orthorhombic C3SiSn4 in Pmm2, under an applied pressure of 1 GPa; r2SCAN+rVV10; mean density of states in a window of roughly ±0.2 eV centred on E_F: 0.330 states/eV per atom
NbWS4, sheet, +1% uniaxial strain in its plane, at right angles to a shortest lattice vector; GGA-PBEsol; mean density of states in a window of roughly ±0.2 eV centred on E_F: 0.449 states/eV per atom; energy difference ΔE with respect to the unstrained lattice: 0.936 meV per atom; uniaxial stress (tension positive): 1.147 N/m
orthorhombic Ag5AuSn2 in Amm2, at the lattice parameters of Cu5AuSn2; GGA-PBE; mean density of states in a window of roughly ±0.2 eV centred on E_F: 0.223 states/eV per atom
CTlZr2 MAX phase; revPBE; mean density of states in a window of roughly ±0.2 eV centred on E_F: 0.310 states/eV per atom
rhombohedral Sb in R-3m; r²SCAN (remark: doubtful); mean density of states in a window of roughly ±0.2 eV centred on E_F: 0.057 states/eV per atom
monoclinic CN4Zr5 in C2/m, +1% (001) biaxial strain; GGA-PBE; mean density of states in a window of roughly ±0.2 eV centred on E_F: 0.308 states/eV per atom; energy difference ΔE with respect to the unstrained lattice: 3.938 meV per atom; mean in-plane stress σ_∥ (positive = tensile): 4.887 GPa
tetragonal BiO6Pb2Ta in P4/mmm; SCAN; mean density of states in a window of roughly ±0.2 eV centred on E_F: 0.165 states/eV per atom
Cd5SeTe4 in I4/mmm; GGA-PBEsol; mean density of states in a window of roughly ±0.2 eV centred on E_F: 0.387 states/eV per atom; VRH shear modulus G: 23.55 GPa; Young's modulus (Voigt–Reuss–Hill average): 62.18 GPa; elastic constant C11: 87.03 GPa; elastic constant C12: 53.25 GPa; elastic constant C13: 35.34 GPa